First-principles data

the gas-phase ion-pair formation e⁻ + MoCpMe(CO)3 → MoMe(CO)3⁺ + Cp⁻ + e⁻ by B2GP-PLYP-D3(BJ)//ωB97X-D3(BJ) (remark: not checked against measurements) -> thermochemical threshold at 0 K 9.95 eV
the reaction Ru(C2H5)Cp(CO)2* + O* → Ru(C2H4)Cp(CO)2* + OH* on Ru(0001) precovered with 5.0 O per nm², 1.59 nm² cell by r²SCAN+rVV10//rev-vdW-DF2 (remark: the same calculation in rev-vdW-DF2 missed its lab check on clean surfaces' barriers; the clean surface's cell may differ in width) -> ΔΔE_TS (covered − clean, each vs. gas phase) 1.16 eV
zinc blende BP (space group F-43m), interstitial W atom (W_{i}) by DD-RSH-CAM (remark: a lower state may be missing; spin-orbit coupling matters here, and is left out; less sure for a partly filled d or f shell; this method missed its lab check) -> (0/+) thermodynamic transition level above the valence band edge 0.76 eV, (0/+) thermodynamic transition level below the conduction band edge 1.20 eV
amorphous In-Ga-Zn-O (In:Ga:Zn = 5:1:6), Zn atom (bonded to 4 O; 2.61 Å from the defect) at interstitial H (charge +1; as a hydroxyl; nearest metals Zn at 2.6 Å, Zn at 2.6 Å, In at 2.6 Å, Zn at 2.8 Å and Zn at 2.8 Å) by LAK on r²SCAN geometries (remark: such values missed their lab check; a learned potential made the glass; includes a lasting rearrangement of the glass) -> ⁶⁷Zn quadrupole coupling constant (C_Q) -20.4 MHz
Si, Se–vacancy pair (V_{Si}–Se_{Si}), net spin 2 μB at charge 0 and 1 μB at charge -1 by DD-r²SCAN (remark: the spin is unsure; such values missed their lab check) -> vertical photoionization energy for electron emission from charge state -1 0.27 eV, vertical emission energy for radiative hole capture at charge state -1 0.88 eV
SnCl4 + SiH2Cl2 → Sn(SiHCl2)Cl3 + HCl (silylation, gas phase) by CCSD(T)//ωB97X-D3(BJ) (remark: not checked against measurements) -> ΔH of reaction at 298 K 49.0 kJ/mol
amorphous Si:H at 10 at.% H concentration (cell composition H12Si108), reaction Si-Si + HF → Si-F + H-Si of one molecule with one Si-Si bond, at one 2.45 Å bond picked for a low transition state, with the attacked Si bonded to 4 Si, and the leaving Si to 4 Si at angles of 102°, 114° and 118° to the bond, with the molecule beside it, before it reacts by r²SCAN+rVV10 (remark: a learned potential made the glass) -> q_Bader(attacked Si) -0.02 e, partial charge (Bader) on the leaving Si 0.10 e, Bader effective charge of the F atom originating from the molecule -0.80 e, partial charge (Bader) on the transferred H 0.67 e
α-cristobalite SiO2(101) with 4.9 single silanols per nm², band of the O-H stretch of OH bonded to Si (2 modes per cell) at the reacting site before the step O-H* + Mo(NtBu)2(NMe2)2 → O-Mo(NtBu)2(NMe2)* + HNMe2, 1.6 nm² cell by PBEsol (remark: such values missed their lab check in r2SCAN+rVV10) -> ω_harm (intensity-weighted mean) 3587 cm^-1
gaseous AsF2Br, name: bromodifluoroarsine by ωB97M-V//ωB97X-D3(BJ) -> bromine 4p content of the orbital vacated by vertical electron removal 76 %, arsenic 4p content of the orbital vacated by vertical electron removal 8 %, arsenic 4s content of the orbital vacated by vertical electron removal 8 %, fluorine 2p content of the orbital vacated by vertical electron removal 7 %, r.m.s. radius of the orbital that loses an electron on vertical ionisation 1.7 angstrom
surface reaction Si2H6(ads) + Cl(ads) → SiH3SiH2(ads) + HCl(ads) on Mo(110) bearing 8.9 preadsorbed Cl per nm², 1.12 nm² cell by harmonic transition-state theory on rev-vdW-DF2 (remark: this method missed its lab check on clean surfaces' barriers; an adsorbed state may be short-lived; the layer rearranges into a higher form than its reference, and a lower one may exist; only an estimate, as no saddle converged) -> lg(k_f/s⁻¹) at 200 °C, site-normalised, unit coverages -4.9, lg(k_f/s⁻¹) at 300 °C, site-normalised, unit coverages -2.0, lg(k_f/s⁻¹) at 400 °C, site-normalised, unit coverages 0.0, common logarithm of the rate constant of the back reaction in s⁻¹ per site, at 300 °C and unit coverages 3.4
isolated neutral Al–Xe diatomic system, lowest electronic state found, spin-unrestricted by scalar-relativistic r²SCAN -> difference between the numbers of majority- and minority-spin electrons at 0.25 Å 1, difference between the numbers of majority- and minority-spin electrons at 0.3 Å 1, difference between the numbers of majority- and minority-spin electrons at 0.35 Å 1, difference between the numbers of majority- and minority-spin electrons at 0.4 Å 1, difference between the numbers of majority- and minority-spin electrons at 0.45 Å 5, difference between the numbers of majority- and minority-spin electrons at 0.5 Å 3
Mo(cyclo[CCHCHCHCHCH]) adsorbed on Mo/N-terminated β-Mo2N(001) by rev-vdW-DF2 -> nearest-neighbour distance from adsorbate Mo to surface Mo 2.47 angstrom, shortest C–Mo bond length between adsorbate and surface 2.17 angstrom, longest intra-adsorbate Mo-C bond length 2.39 angstrom, max. C-C bond length (adsorbate) 1.45 angstrom
sulfur-doped GaAs (F-43m) with a dopant concentration of 3.4×10²⁰ atoms/cm³ (1.56% of the arsenic replaced), periodic array of neutral dopants, at the undoped r2SCAN lattice, no spin-orbit coupling by LAK on r²SCAN geometries (remark: the same calculation in HSE06 missed its lab check; the sampled k-points may miss some valleys) -> optical band gap widening (undoped host, same electron concentration, jellium background) 0.520 eV, electron optical mass in the jellium-doped pure host at equal carrier density 0.190 m0, unscreened plasma energy E_p of the undoped host with an equal conduction-electron density on a uniform positive background 1.58 eV
bare W(110) slab, reaction HfCl4 → HfCl3* + Cl* at a full inhibitor layer of isopropanol (bound by iPrOH → C3H7O* + ½ H2; 4.0 per nm²), 1.48 nm² cell by r²SCAN+rVV10 (remark: the inhibitors move aside, over an unknown barrier) -> d_TS(Hf–Cl), reacting atoms 3.16 angstrom, d_TS(Cl–W), reacting atoms 2.62 angstrom
La-for-Ga substitution at the (21-30) 180° domain wall of wurtzite-structure GaN, an IDB* with a kink every 2½ cells, whose step moves those kinks, charge 0, one defect per 87 Å² of wall by r²SCAN+rVV10 -> shortest bond length of La at its most favorable position at the domain wall 2.28 angstrom, La Bader charge at the energetically favored wall site 1.86 e, minimum La bond length in the lower-energy domain 2.29 angstrom, Q_B(La), lower-energy domain 1.85 e
amorphous In-Ga-Zn-O (In:Ga:Zn = 1:1:4), In atom (bonded to 6 O; 3.90 Å from the defect) at an O vacancy holding one H (charge +1; as H on metal; the missing O was bonded to 1 In and 2 Zn; nearest metals Zn at 1.8 Å, In at 2.0 Å, Zn at 3.0 Å, Zn at 3.1 Å and Ga at 3.1 Å) by r2SCAN (remark: not checked against measurements; a learned potential made the glass; without the cell's charged background, about 0.2 eV higher per unit of positive charge; with the core hole its sign may differ) -> initial-state In 1s binding energy relative to the average for indium in the defect-free film -0.23 eV, change in the atom's initial-state In 1s binding energy on introducing the defect 0.07 eV
w-Al0.75Sc0.25N with Mg at 12.5% of the metal sites and charge-balancing vacancies at 4.17% of the N sites, stress-free, one quasi-random Al30Sc12Mg6N46 cell, single domain by r2SCAN (remark: not checked against measurements) -> piezoelectric coefficient e33 2.45 C/m², piezoelectric coefficient e31 -0.62 C/m², piezoelectric coefficient e15 -0.22 C/m², e31,eff of a substrate-clamped thin film -2.09 C/m²
cubic CaF2, interstitial Cl atom (Cl_{i}) by HSE06 (remark: a lower state may be missing; the host's gap may be too narrow; this method missed its lab check) -> (-/+) thermodynamic transition level above the valence band edge 2.97 eV, (-/+) thermodynamic transition level below the conduction band edge 6.48 eV
gaseous GaMe(AsH3), name: (arsine)(methyl)gallium by ωB97M-V//ωB97X-D3(BJ) (remark: not checked against measurements; more diffuse functions might bind the anion more; the ion is at best metastable) -> adiabatic EA -0.09 eV, anion vertical electron detachment energy (VEDE) 0.10 eV
amorphous In2O3, O atom (neighbours In at 2.07 Å (which has 6 O), In at 2.24 Å (6 O), In at 2.25 Å (6 O), In at 2.28 Å (6 O)), defect-free, quenched sample 4, 1 eV broadening, energy scale calibrated to ZnO's measured peak by r²SCAN with half a core hole (remark: not checked against measurements; a learned potential made the glass) -> oxygen K-edge photoabsorption cross section at peak 1 of 3 1.48 Mb, O K-edge absorption cross section at the 2nd of 3 peaks 0.86 Mb, O K-edge XAS peak height (absolute cross section, 3rd of 3 peaks) 0.43 Mb
isolated neutral Ar–Ru diatomic system, lowest electronic state found, positive if the Ru end is positive by scalar-relativistic r²SCAN -> dipole moment with the atoms 0.25 Å apart -0.41 D, dipole moment with the atoms 0.3 Å apart -0.06 D, dipole moment with the atoms 0.35 Å apart -0.68 D, dipole moment with the atoms 0.4 Å apart -2.23 D, dipole moment with the atoms 0.45 Å apart 0.53 D, dipole moment with the atoms 0.5 Å apart 0.35 D
C (space group Fd-3m), substitutional Ga atom (Ga_{C}), net spin 1 μB at charge 0 and 0 μB at charge -1 by DD-r²SCAN -> mass-weighted lattice relaxation ΔQ between the 0 and -1 charge states 0.52 amu^½ Å, maximum ionic displacement between the 0 and -1 charge states 0.05 angstrom
wurtzite AlN alloyed with Zn and Zr at 8.33% and 8.33% of the cation sites, respectively, (0001) film at 0% biaxial strain, one quasi-random Al40Zn4Zr4N48 cell by r2SCAN (remark: not checked against measurements) -> ε_⊥(0) relative to c at fixed strain 8.87, low-frequency dielectric constant for E ∥ c, clamped cell 11.76
ZrP2 (space group Pnma), r2SCAN structure, axes b < a < c by PBEsol -> ρλ along the a axis at constant λ 38.5 ×10⁻¹⁶ Ω m², ρ₀λ product along b (constant mean free path approximation) 55.1 ×10⁻¹⁶ Ω m², product of bulk resistivity and electron mean free path for current along c, with constant mean free path 96.1 ×10⁻¹⁶ Ω m², ρλ product (constant mean free path, from the direction-averaged conductivity) 55.0 ×10⁻¹⁶ Ω m²
the reaction CH3CHCHC* → CH2CHCHC* + H* on Si-terminated tetragonal WSi2(112) by RPBE//rev-vdW-DF2 -> activation energy from the adsorbed reactant 1.25 eV
substitutional F at the O site in a-InGaZnO with In:Ga:Zn = 4:1:1, mean over sites by HSE06 (relaxed in HSE06) (remark: a learned potential made the glass; not checked against measurements; the sites that gave a value needn't be typical) -> reaction energy E_r for occupying the vacant O site from ½F2 (charge state going from 0 to +1, electron chemical potential at the CBM, negative if downhill) -4.64 eV, reaction energy E_r for occupying the vacant O site from ½F2 (charge state going from +2 to +1, electron chemical potential at the CBM, negative if downhill) -4.04 eV
interstitial H near the interface of amorphous Al2O3 on amorphous InGa3Zn2O8, 1.4 Å into the amorphous InGa3Zn2O8 from interface 2, bonded to 1 O at charge +1, bonded to 2 Ga at charge -1 by HSE06 (remark: one site in one model) -> net magnetic moment (spin only) in charge state +1 0.00 Bohr magnetons, nearest-neighbor distance of the H atom, to O, charge state +1 0.972 angstrom, intrinsic atomic orbital (IAO) partial charge of H in charge state +1 0.39 e
GaN, Ti incorporated on the Ga sublattice (Ti_{Ga}) by r2SCAN -> unpaired-electron count n_unp at a net charge of +1 0.0, unpaired-electron count n_unp at a net charge of 0 1
vacancy-compensated P21/c HfO2 with 6.25 cation% Al and 1.56% of the O sites empty (dopants filling adjacent cation layers in sequence, layer normal along c of the polar phase), stress-free, Hf30Al2O63 cell by r²SCAN+rVV10 -> average Bader charge of Al 2.58 e, average Bader charge of Hf 2.72 e, average Bader charge of O -1.38 e
CH3C adsorbate on the Co/Si-terminated CoSi2(110) facet by optB88-vdW//rev-vdW-DF2 (remark: the same calculation in rev-vdW-DF2 missed its lab check) -> formation energy relative to CH4(g) and H2(g) 1.63 eV
ZnO, H-N pair (H_{i}–N_{O}), in its lowest form at each charge by DD-r²SCAN (remark: not checked against measurements) -> charge-state +1 relaxation volume, Fermi level pinned to the valence band edge 8.9 Å³, Ω_rel for q = +1 with E_F at the conduction-band minimum 11.4 Å³, linear strain dependence of the formation energy under in-plane biaxial tension on (001), defect charge +1, Fermi level pinned at the valence band edge -111 meV/%, strain sensitivity of the defect formation energy under [100] uniaxial tensile stress, signed minimum over orientations (q = +1, Fermi level at VBM) -44 meV/%, max. dE_f/dε over orientations (uniaxial stress ∥ [100], tensile ε > 0, q = +1, E_F = E_VBM) -24 meV/%
amorphous Al2O3 bearing 7.2 OH groups per square nanometer, surface Al atom (bonded to 4 O, and to Si of the adsorbate; 1.4 Å below the adsorbate-free surface's top heavy atom) beside reacted SiH2 (turned into H3OSi (with OH from the slab, on Al)), coverage 0.90 per nm² by r²SCAN ΔSCF on r²SCAN+rVV10 geometries (remark: its lab check passed, but had no case like this; one small patch, and a learned potential made the glass; the surface is metastable, as it has a lower form; other products may be lower) -> Al 2p3/2 CLS relative to the substrate component 0.02 eV, Al 2p3/2 XPS shift due to initial-state effects, measured from the substrate's own peak 0.15 eV, final-state term of ΔE_B(Al 2p3/2) relative to the substrate peak -0.13 eV